formula, system, theory, remark, result
a-InGaZnO4 (cooling rate 3 K/ps), "Ga atom (bonded to 4 O at 1.79 to 1.89 Å), sample 4, generated by quenching, no defect introduced", r2SCAN with semicore states, such values missed their lab check; a learned potential made the glass, ⁷¹Ga quadrupolar coupling constant C_Q -16.2 MHz
"amorphous mixed oxide of indium, gallium and zinc in the atomic proportions 4:2:3", "Ga atom (bonded to 4 O; 2.49 Å from the defect) at interstitial H (charge -1; as H on metal; nearest metals Zn at 1.6 Å, Zn at 2.0 Å, Ga at 2.5 Å, In at 3.2 Å and In at 3.2 Å)", HSE06 on r2SCAN geometries, such values missed their lab check; a learned potential made the glass; usually not the lowest form at this charge, ⁷¹Ga quadrupolar coupling constant C_Q -18.5 MHz
"amorphous mixed oxide of indium, gallium and zinc in the atomic proportions 5:1:6", "Ga atom (neighbours O at 1.81, 1.87, 1.93 and 1.98 Å; H at 1.83 Å; nearest metal In at 3.01 Å; 1.83 Å from the defect) at an O vacancy holding one H (charge +1; as H on metal; the missing O was bonded to 1 In, 1 Ga and 2 Zn; nearest metals Ga at 1.8 Å, Zn at 2.0 Å, In at 2.1 Å, Zn at 2.7 Å and Zn at 3.0 Å)", r2SCAN meta-GGA, such values missed their lab check; a learned potential made the glass, ⁷¹Ga quadrupolar coupling constant C_Q 15.5 MHz; EFG tensor asymmetry 0.76
"amorphous mixed oxide of indium, gallium and zinc in the atomic proportions 2:1:1", "Ga atom (bonded to 4 O; 3.88 Å from the defect) at interstitial H (charge +1; as a hydroxyl; nearest metals Zn at 2.3 Å, Zn at 2.3 Å, In at 2.6 Å, Ga at 2.8 Å and In at 3.0 Å)", LAK on r2SCAN geometries, such values missed their lab check; a learned potential made the glass, ⁷¹Ga quadrupolar coupling constant C_Q 22.9 MHz
amorphous oxide of Ga and Zn in the atomic ratio 5:1, "Ga atom (bonded to 4 O and 1 H; to 4 O without the defect; 2.18 Å from the defect) at interstitial H (charge -1; as H on metal; nearest metals Ga at 1.7 Å, Ga at 2.0 Å, Ga at 2.2 Å, Ga at 2.7 Å and Ga at 2.9 Å)", HSE06 on r2SCAN geometries, such values missed their lab check; a learned potential made the glass; usually not the lowest form at this charge, ⁷¹Ga quadrupolar coupling constant C_Q -20.6 MHz
amorphous Ga2O3 (a-Ga2O3), "Ga atom (bonded to 4 O; 3.01 Å from the defect) at an O vacancy holding one H (charge +1; as H on metal; the missing O was bonded to 3 Ga; nearest metals Ga at 1.7 Å, Ga at 1.8 Å, Ga at 2.4 Å, Ga at 3.0 Å and Ga at 3.1 Å)", r2SCAN meta-GGA, such values missed their lab check; a learned potential made the glass; includes a lasting rearrangement of the glass, ⁷¹Ga quadrupolar coupling constant C_Q -8.3 MHz; EFG tensor asymmetry 0.76
"amorphous mixed oxide of indium, gallium and zinc in the atomic proportions 2:1:2", "Ga atom (bonded to 5 O; 2.96 Å from the defect) at an O vacancy holding one H (charge -1; as H on metal; the missing O was bonded to 2 In and 2 Zn; nearest metals Zn at 2.0 Å, In at 2.1 Å, In at 2.3 Å, Zn at 2.4 Å and Ga at 2.7 Å)", r2SCAN meta-GGA, "such values missed their lab check; a learned potential made the glass; it may ionize in a larger cell; metals trap two of the electrons, and in HSE06 such forms are almost never as stable as charge +1", ⁷¹Ga quadrupolar coupling constant C_Q 11.8 MHz; EFG tensor asymmetry 0.57
"amorphous mixed oxide of indium, gallium and zinc in the atomic proportions 3:1:2", "Ga atom (bonded to 5 O; to 4 O without the defect; 3.03 Å from the defect) at an O vacancy holding two H (charge 0; as two H on metals; the missing O was bonded to 2 In, 1 Ga and 1 Zn; nearest metals In at 2.1 Å, In at 2.1 Å, Ga at 2.3 Å, Zn at 2.8 Å and Ga at 3.3 Å)", r2SCAN meta-GGA, such values missed their lab check; a learned potential made the glass; includes a lasting rearrangement of the glass, ⁷¹Ga quadrupolar coupling constant C_Q 22.3 MHz; EFG tensor asymmetry 0.18
amorphous oxide of In and Ga in the atomic ratio 1:1, "Ga atom (bonded to 5 O; 3.74 Å from the defect) at interstitial H (charge -1; as H on metal; nearest metals Ga at 1.6 Å, Ga at 2.0 Å, Ga at 2.8 Å, In at 3.2 Å and In at 3.2 Å)", HSE06 on r2SCAN geometries, such values missed their lab check; a learned potential made the glass; usually not the lowest form at this charge, ⁷¹Ga quadrupolar coupling constant C_Q 19.5 MHz
"amorphous mixed oxide of indium, gallium and zinc in the atomic proportions 1:2:1", "Ga atom (bonded to 5 O at 1.86 to 2.01 Å), sample 3, generated by quenching, no defect introduced", r2SCAN with semicore states, such values missed their lab check; a learned potential made the glass, ⁷¹Ga quadrupolar coupling constant C_Q 8.5 MHz
amorphous oxide of In and Ga in the atomic ratio 1:5, "Ga atom (bonded to 4 O at 1.83 to 1.93 Å), sample 2, generated by quenching, no defect introduced", r2SCAN meta-GGA, such values missed their lab check; a learned potential made the glass, ⁷¹Ga quadrupolar coupling constant C_Q 13.7 MHz; EFG tensor asymmetry 0.24
amorphous In-Ga-Zn oxide (In:Ga:Zn = 1:3:2), "Ga atom (bonded to 5 O; to 6 O without the defect; 2.22 Å from the defect) at an O vacancy holding one H (charge -1; as H on metal; the missing O was bonded to 2 Ga and 1 Zn; nearest metals Zn at 1.2 Å, Ga at 1.8 Å, Ga at 2.2 Å, Zn at 3.1 Å and Zn at 3.6 Å)", LAK on r2SCAN geometries, "such values missed their lab check; a learned potential made the glass; metals trap two of the electrons, and in HSE06 such forms are almost never as stable as charge +1; includes a lasting rearrangement of the glass", ⁷¹Ga quadrupolar coupling constant C_Q -11.1 MHz
amorphous oxide of In and Ga in the atomic ratio 3:1, "Ga atom (bonded to 4 O; to 5 O without the defect; 2.30 Å from the defect) at an O vacancy (charge +2; the missing O was bonded to 3 In and 1 Ga; nearest metals In at 2.2 Å, Ga at 2.3 Å, In at 2.3 Å, In at 2.8 Å and Ga at 3.1 Å)", LAK on r2SCAN geometries, such values missed their lab check; a learned potential made the glass, ⁷¹Ga quadrupolar coupling constant C_Q 17.8 MHz
"amorphous mixed oxide of indium, gallium and zinc in the atomic proportions 2:2:1", "Ga atom (bonded to 4 O at 1.82 to 2.00 Å), sample 5, generated by quenching, no defect introduced", HSE06 on r2SCAN geometries, such values missed their lab check; a learned potential made the glass, ⁷¹Ga quadrupolar coupling constant C_Q 26.0 MHz
"amorphous mixed oxide of indium, gallium and zinc in the atomic proportions 1:3:6", "Ga atom (bonded to 5 O; 3.55 Å from the defect) at interstitial H (charge +1; as a hydroxyl; nearest metals Zn at 2.5 Å, In at 2.5 Å, Zn at 2.8 Å, In at 2.8 Å and Zn at 2.8 Å)", r2SCAN meta-GGA, such values missed their lab check; a learned potential made the glass, ⁷¹Ga quadrupolar coupling constant C_Q 20.3 MHz; EFG tensor asymmetry 0.20
amorphous In-Ga-Zn oxide (In:Ga:Zn = 10:1:1), "Ga atom (bonded to 4 O; 3.64 Å from the defect) at interstitial H (charge +1; as a hydroxyl; nearest metals In at 2.5 Å, In at 2.7 Å, Zn at 2.7 Å, In at 2.9 Å and In at 3.1 Å)", HSE06 on r2SCAN geometries, "such values missed their lab check; a learned potential made the glass; the sign means little, as η is near 1", ⁷¹Ga quadrupolar coupling constant C_Q -14.7 MHz
amorphous Ga-Zn oxide (Ga:Zn = 2:1), "Ga atom (bonded to 5 O at 1.86 to 2.04 Å), defect-free, quenched sample 1", LAK on r2SCAN geometries, such values missed their lab check; a learned potential made the glass, ⁷¹Ga quadrupolar coupling constant C_Q -11.3 MHz
amorphous In-Ga-Zn oxide (In:Ga:Zn = 5:1:3), "Ga atom (bonded to 4 O at 1.85 to 1.91 Å), defect-free, quenched sample 2", LAK on r2SCAN geometries, such values missed their lab check; a learned potential made the glass, ⁷¹Ga quadrupolar coupling constant C_Q -12.1 MHz
amorphous In-Ga-Zn oxide (In:Ga:Zn = 1:1:4), "Ga atom (bonded to 4 O at 1.81 to 1.84 Å), defect-free, quenched sample 2", r2SCAN with semicore states, such values missed their lab check; a learned potential made the glass, ⁷¹Ga quadrupolar coupling constant C_Q -12.3 MHz
amorphous oxide of Ga and Zn in the atomic ratio 1:5, "Ga atom (bonded to 4 O; 3.68 Å from the defect) at interstitial H (charge -1; as H on metal; nearest metals Zn at 1.7 Å, Zn at 1.8 Å, Zn at 2.6 Å, Zn at 3.3 Å and Zn at 3.3 Å)", HSE06 on r2SCAN geometries, "such values missed their lab check; a learned potential made the glass; usually not the lowest form at this charge; the sign means little, as η is near 1", ⁷¹Ga quadrupolar coupling constant C_Q -15.6 MHz
amorphous In-Ga-Zn oxide (In:Ga:Zn = 1:1:2), "Ga atom (bonded to 4 O at 1.75 to 1.94 Å), defect-free, quenched sample 6", r2SCAN with semicore states, such values missed their lab check; a learned potential made the glass, ⁷¹Ga quadrupolar coupling constant C_Q -36.3 MHz